Computed values

cubic Mn₃Co (Fm3̄m) / r2SCAN+rVV10 / net magnetization: 3.08 μB/atom
FePt₂, (101̄0)-oriented slab, t ≈ 13 Å, outermost Fe atoms replaced with Mn / DFT (PBEsol) / net magnetization: 1.37 μB/atom
tetragonal Fe₅PtPd₄ (P4/mmm), (110)-oriented surface, 7.6 Å slab / HISS (remark: doubtful: the run may have ended in a false, metastable or unconverged electronic or spin state) / net magnetization: 1.87 μB/atom
TiTaNbMn3 (I4/mmm) / DFT (r2SCAN) / net magnetization: 0.07 μB/atom
monoclinic Rb₂VF₂Cl₄ (C2/m), (110)-oriented surface, 11.2 Å slab / HSEsol / net magnetization: 0.11 μB/atom
MnCo₄Ni₄, (100)-oriented slab, ≈11-Å-thick layer with the outermost Ni substituted by Pd, indices in the ordered crystal's lattice basis / DFT (r2SCAN) / net magnetization: 1.53 μB/atom
cubic TiCoNiGa (F4̄3m), (110)-oriented surface, 8.2 Å slab / AM05 / net magnetization: 0.00 μB/atom
MnNi₃Ga, (110)-oriented slab, ≈8-Å-thick layer with the outermost Ni substituted by Au, indices in the ordered crystal's lattice basis / HISS / net magnetization: 1.13 μB/atom